Computed values

crystal & symmetry & system & functional & result \\
\hline
PbSiGe$_{2}$ & R3m & - & GGA-PBE & lowest q = 0 optical phonon frequency ν$_{opt}$ (minus sign if imaginary) 43.77 1/cm \\
Al$_{2}$MgH$_{8}$ & - & isolated sheet & GGA-PBEsol & conduction band minimum below the vacuum level 3.2 eV \\